crystal	space group	theory	calculated band gap [eV]
Be2Al2O5	C2/c, monoclinic	r2SCAN	7.3
Si2P2S	Cmc2_1, orthorhombic	HSEsol	2.2
TiH	Fm-3m	PBE	0.0
Sc3Be4Ge2	P-3m1	r2SCAN	0.0